Formula	Case	Functional	log10 of the rate constant in s⁻¹ at 100 °C	log10 of the rate constant in s⁻¹ at 200 °C	log10 of the rate constant in s⁻¹ at 300 °C	log10 of the rate constant in s⁻¹ at 400 °C
bare W(110)	reaction C5H5* → C5H4* + H* (ligand's decomposition on a metal; following CpH → C5H5* + H), 1.13 nm² cell	transition-state theory on RPBE//r2SCAN+rVV10	2.8	5.0	6.5	7.6